Calculated properties

We ran r2SCAN on Hf3Te2 (space group I4/mmm, #139) and found that its compression modulus is 42 GPa.
We ran r2SCAN+rVV10 on In7As5Te3 (space group R3m, #160) and found that its compression modulus is 46 GPa.
When Pd5Pb (space group C2/m) is calculated with r2SCAN, the compression modulus is 153 GPa.
When ScTa4Ge3 (space group I4/mcm, #140) is calculated with r2SCAN, the compression modulus is 183 GPa.
When Mg2Cd15Al2Si6O32 (space group P-1, #2) is calculated with r2SCAN, the compression modulus is 119 GPa.
When Li4Hg16Zn13Mn2Se32 (space group Cmm2) is calculated with r2SCAN+rVV10, the compression modulus is 55 GPa.
We ran r2SCAN on Lu2O2S (space group P-3m1, #164) and found that its compression modulus is 137 GPa.
When La15TcO16Se4S8 (space group Pm, #6) is calculated with r2SCAN, the compression modulus is 80 GPa.
When CrB-type CaSi is calculated with r2SCAN, the compression modulus is 57 GPa.
We ran r2SCAN on Ti2PSe2 (space group P6_3/mmc, #194) and found that its compression modulus is 41 GPa.
We ran r2SCAN on RbCaAu2As2 (space group P6_3/mmc, #194) and found that its compression modulus is 49 GPa.
When Bi5As11O23 (space group P1, #1) is calculated with r2SCAN+rVV10, the compression modulus is 30 GPa.
We ran r2SCAN+rVV10 on Sn2SbTe (space group P4/nmm, #129) and found that its compression modulus is 52 GPa.
When Hf2TiMo3C6 (space group P6_3/mcm, #193) is calculated with r2SCAN, the compression modulus is 307 GPa.
When Mn2Al3 (space group P4132) is calculated with r2SCAN, the compression modulus is 85 GPa.
When KGe3P3 (space group C2/m) is calculated with r2SCAN+rVV10, the compression modulus is 27 GPa.